Calculated properties

At the HISS level, interstitial H in the near-interface region of the Si3N4/GaN(1-100) system (0.8 Å into the amorphous Si3N4 from interface 2, bonded to 1 N at charge +1, bonded to 1 Ga + 1 Si at charge -1) (remark: one site in one model; shallow levels aren't counted) shows an equilibrium trap charge state with the Fermi level at Ev of GaN of 1 e and a stable defect charge state at EF = EC of GaN of -1 e.